| compound | symmetry | case | functional | average DOS within approximately ±0.4 eV of the Fermi level [states/eV per atom] |
|---|---|---|---|---|
| ScHfAl4 | F-43m | neutral Sc-on-Al antisite, 48-atom cell | HSE06 | 0.335 |